Computed values

r²SCAN+U+rVV10 run on Cs2SrMnCl6 [Fm-3m] finished: formation enthalpy = -2.30 eV atom⁻¹
DFT (r2SCAN) run on hexagonal Tc6PdPt [P-6m2, no. 187] finished: mean net atomic charge of Tc from Bader analysis = 0.27 e, mean net atomic charge of Pd from Bader analysis = -0.62 e, mean net atomic charge of Pt from Bader analysis = -1.01 e
DFT (r2SCAN) run on hexagonal ZrRh6Si4 [P-6m2, no. 187] finished: occupation n_4d per Zr atom = 2.8, normalized first moment of the occupied Zr 4d projected density of states about EF = -2.86 eV, occupation n_4d per Rh atom = 8.4, normalized first moment of the occupied Rh 4d projected density of states about EF = -3.26 eV, occupation n_3p per Si atom = 2.7, normalized first moment of the occupied Si 3p projected density of states about EF = -4.57 eV
r²SCAN+rVV10 run on tetragonal Cs2CdI2Cl2 [I4/mmm, no. 139] finished: valence-band separation Ev1 − Ev2 = 0.00 eV
DFT (r2SCAN) run on Ba6Ge2O [P21/c] finished: absolute value of the nuclear quadrupole coupling constant of oxygen = 0.640 MHz, highest O NQR frequency = 0.186 MHz
r²SCAN+U run on monoclinic Cd2NiPaO6 [C2/m, no. 12] finished: electron effective mass m* = 2.00 mₑ
DFT (r2SCAN) run on hexagonal Ca5V3O13 [P63/m, no. 176] finished: theoretical smallest direct band-gap energy Eg,dir = 1.92 eV
r²SCAN+rVV10 run on monoclinic Ra4PBr4 [C2/m, no. 12] finished: density of states at the Fermi level with spin-orbit coupling = 0.38 per eV per atom
DFT (r2SCAN) run on trigonal LaScAg2Sn2 [P3m1, no. 156] finished: density of electronic states at εF = 0.18 per eV per atom
r²SCAN+SOC run on AuScSe2 [R-3m] finished: r²SCAN energy gap with spin-orbit interaction = 0.67 eV
r²SCAN+U run on triclinic La3CrTi3O12 [P1, no. 1] finished: mean net atomic charge of La from Bader analysis = 2.16 e, mean net atomic charge of Cr from Bader analysis = 1.89 e, mean net atomic charge of Ti from Bader analysis = 2.37 e, mean net atomic charge of O from Bader analysis = -1.29 e
DFT (r2SCAN) run on orthorhombic Sc2InB2 [Cmmm, no. 65] finished: B0 = 114 GPa
DFT (r2SCAN) run on tetragonal ordered SrAg2Sn0.5Ge1.5 [P-4m2, no. 115] finished: lightness (L*) = 74, CIELAB a* = 12, colour coordinate b* = 16, colour coordinate C* (CIELAB) = 20
DFT (r2SCAN) run on rhombohedral BaMgAg2 [R3m, no. 160] finished: volume per atom = 29.1 Å3/atom
r²SCAN+U run on MgZn4Co6O16 [Cm] finished: electron DOS mass mde = 3.9 mₑ, NC (300 K) = 2e+20 cm⁻³, separation between the lowest conduction band and the next one of the same spin = 0.25 eV, opposite-spin CB edge relative to the overall CB minimum = 0.90 eV, mh = 11 mₑ, density of states effective mass of holes = 14 mₑ
DFT (r2SCAN) run on tetragonal Sr2Ir2GaSi [P4mm, no. 99] finished: Sr 4d PDOS at EF (states/eV/Sr atom) = 0.64, Ir 5d PDOS at EF (states/eV/Ir atom) = 0.27, Ga 4s PDOS at EF (states/eV/Ga atom) = 0.024, Ga 4p PDOS at EF (states/eV/Ga atom) = 0.33, Si 3p PDOS at EF (states/eV/Si atom) = 0.28